With HISS, we obtain for near-interface nitrogen vacancy in a-Al2O3/a-Si3N4 (3-coordinated site (all Si) in amorphous Si3N4, 3.1 Å away from interface 2) (remark: one site in one model; not converged with the cell's size; the same calculation in HSE06 missed its lab check) a +1/-1 CTL referenced to the VBM of amorphous Si3N4 of 3.24 eV.